Simulation summary

TaPt(100) surface in Pmma, no. 51 by DFT-PBEsol => work function φ 4.96 eV
As2TeSe2(201) surface in C2/m, no. 12 by r²SCAN+rVV10 => E_vac − E_VBM 5.29 eV
Bi3AsO6 in C2/m, no. 12 by DFT-r2SCAN => calculated energy gap 2.20 eV
Li3InV2O8 in P1, no. 1 by DFT-r2SCAN => crystallographic density Dx 3.26 g cm⁻³, ΔE vs. competing phases 61 meV/atom, atomization energy per atom 5.18 eV/atom
SiC in P3m1, no. 156 by DFT-r2SCAN => calculated energy gap 2.75 eV [observed: SiC (6H): band gap = 3.02 eV (at low temperature)]
K2MgSnO4 in Pc, no. 7 by derived from HSE06, and from the study of self-trapping (r²SCAN, with the carrier's self-interaction removed), with any spin-orbit correction => calculated bandgap with any SOC correction, minus the depth of the hole polaron level 2.49 eV
TiVAl2(213) surface in I4/mmm, no. 139 by DFT-PBEsol => work function φ 4.15 eV
PbSi2O5 in P2_1/c, no. 14 by DFT-HSE06 => calculated lowest direct bandgap 5.27 eV, crystallographic density Dx 4.94 g cm⁻³
Be4Al6O12S in I-43m, no. 217 by DFT-r2SCAN => K0 128 GPa
Ge3F8 in P2_1/c, no. 14 by r²SCAN+rVV10 => crystallographic density Dx 4.29 g cm⁻³, ΔE vs. competing phases -25 meV/atom, atomization energy per atom 4.18 eV/atom
HfVO5 in P2/c, no. 13 by r²SCAN+U => crystallographic density Dx 5.20 g cm⁻³, ΔE vs. competing phases 213 meV/atom
Lu4Sc2Hf4C8Bi in P2/m, no. 10, He interstitial (He_i) by DFT-r2SCAN => binding energy of a single interstitial He atom -0.32 eV, V(host + one He atom) − V(host) -3.1 Å³, ΔM_tot of the cell on adding one He atom 0.00 Bohr magnetons